DFT results

Compound	Symmetry	System	Method	Remark	Result
densified a-SiO2	-	reaction Si-O + NH3 → Si-NH2 + H-O of one molecule with one Si-O bond, for one 1.64 Å Si–O bond chosen for its low-energy transition state, attacked Si coordinated by 4 O, leaving O by 2 Si, Si–O–Si angle 122°	rev-vdW-DF2 on r2SCAN+rVV10 geometries	barely checked against measurements; the glass is a bond-switching model; probably about 0.2 eV too low, to judge by coupled cluster on molecules	transition-state energy (relative to the free gas and the empty glass) 0.47 eV; activation barrier (from the molecule's lowest state beside the bond) 0.80 eV
wurtzite AlN	No. 186	complex of a Ga atom occupying an Al lattice site and a Hf atom occupying an Al lattice site (Ga_{Al}–Hf_{Al}), lowest-energy configuration for each charge state	r2SCAN meta-GGA	not checked against measurements	relaxation volume (charge 0) 11.5 Å³; slope of the formation energy with tensile biaxial strain in the (001) plane (charge 0) -232 meV/%; slope of the formation energy with tensile strain under uniaxial stress along [100] (charge 0, minimum over orientations) -87 meV/%; slope of the formation energy with tensile strain under uniaxial stress along [100] (charge 0, maximum over orientations) -73 meV/%
(111)-oriented germanium in which every top surface atom carries one H atom	-	etch step (*Ge)2GeF2 + HCl(g) → (*Ge)GeClF2 + *GeH (HCl breaking the Ge-Ge back bond; once the site has reacted with 1 HF), in-plane cell area of 1.25 nm²	HSE06-D3(BJ)//r2SCAN+rVV10	r2SCAN+rVV10 missed its lab check on barriers	activation barrier (from the adsorbed state) 1.78 eV; transition-state energy (relative to the separated reactants) 1.46 eV; reverse barrier 1.60 eV
Al-substituted polar orthorhombic Hf0.5Zr0.5O2 with Al on 12.5% of cation sites and 3.12% of the O sites vacant to compensate it	-	Hf14Zr14Al4O62 SQS supercell, one configuration, matched to the polar phase's (111) plane at 0% biaxial strain, own lowest-energy orientation	r2SCAN+rVV10	the best-oriented polar phase is strongly distorted	effective coordination number of Al 5.0; mean bond length of Al 1.891 Å; effective coordination number of Hf 6.4; mean bond length of Hf 2.114 Å; effective coordination number of Zr 6.3; mean bond length of Zr 2.129 Å